crystal & symmetry & system & functional & remark & result \\
\hline
m-HfO2(001)/a-SiO2 heterostructure & - & Hf atom (bonded to 5 O at 1.95 to 2.12 Å; 2.1 Å from the defect's centre; 1.7 Å into the monoclinic HfO2 from the interface) at an O vacancy (charge +2; 0.8 Å into the monoclinic HfO2 from the interface) in a stack & PBEsol ΔSCF on HSE06 geometries & atoms' shifts narrowly missed their lab check; one small model of the interface; the frozen core made Hf's shifts 21% too large in test molecules; not converged with the cell's size & Hf 4f XPS chemical shift from the mean line inside the monoclinic HfO2 layer of the defect-free stack 1.05 eV; Hf 4f initial-state BE shift relative to the average for atoms inside pristine monoclinic HfO2 0.96 eV \\
baddeleyite-type HfO2 & - & Cu interstitial defect neighboring a C substitutional on O, charge -1, on the O site with 4 Hf at 2.14 to 2.25 Å, atom: Hf with 6 O at 2.10 to 2.38 Å, 1 C at 2.16 Å and 1 Cu at 2.57 Å, 2.2 Å from the defect & r2SCAN ΔSCF & such values missed their lab check, which had only other elements; the frozen core may make Hf's shifts 10 to 20% too large & Hf 4f BE shift vs. pristine crystal -1.23 eV; initial-state contribution to the Hf 4f core-level shift relative to the perfect crystal -0.86 eV; screening contribution to the Hf 4f binding-energy shift with respect to the pristine crystal -0.37 eV \\
HfO2 (amorphous) on WS2 (monolayer) & - & Hf atom (bonded to 5 O at 2.07 to 2.17 Å and 1 Hf at 3.42 Å; 1.9 Å from the defect's centre; 5.0 Å into the amorphous HfO2 from the interface) at an O vacancy (charge 0; 3.2 Å into the amorphous HfO2 from the interface) in a stack & HSE06 ΔSCF on HSE06+D3(BJ) geometries & atoms' shifts narrowly missed their lab check; one small model of the interface; the frozen core made Hf's shifts 21% too large in test molecules & Hf 4f binding energy shift relative to the average inside the defect-free amorphous HfO2 -0.60 eV \\
amorphous HfO2 on amorphous InGa3Zn2O8 & - & Hf atom (bonded to 6 O at 2.04 to 2.21 Å; 4.6 Å from the defect's centre; 0.1 Å into the amorphous InGa3Zn2O8 from the interface) at an O vacancy with added N (charge +5; 0.3 Å into the amorphous InGa3Zn2O8 from the interface) in a stack & HSE06 ΔSCF & atoms' shifts narrowly missed their lab check; one small model of the interface; includes a wider rearrangement of the stack; atoms move off their sites; the frozen core made Hf's shifts 21% too large in test molecules & ΔBE (Hf 4f, same atom, with defect minus without) 1.18 eV \\
wurtzite AlN & P63mc & N self-interstitial neighboring a Hf substitutional on Al, charge -2, atom: Hf with 5 N at 2.07 to 2.12 Å, part of the defect & HSE06 ΔSCF on r2SCAN geometries & such values missed their lab check, which had only other elements; the frozen core may make Hf's shifts 10 to 20% too large & Hf 4f XPS chemical shift vs. Hf on the Al site (q = +1) -2.36 eV \\
HfO2 (amorphous) on WSe2 (monolayer) & - & Hf atom (bonded to 5 O at 2.00 to 2.08 Å and 1 H at 2.20 Å; bonded to the added H; 3.4 Å into the amorphous HfO2 from the interface) at an O vacancy with added H (charge +1; 1.9 Å into the amorphous HfO2 from the interface) in a stack & HSE06 ΔSCF on HSE06+D3(BJ) geometries & atoms' shifts narrowly missed their lab check; one small model of the interface; the frozen core made Hf's shifts 21% too large in test molecules & Hf 4f binding energy shift relative to the average inside the defect-free amorphous HfO2 0.15 eV \\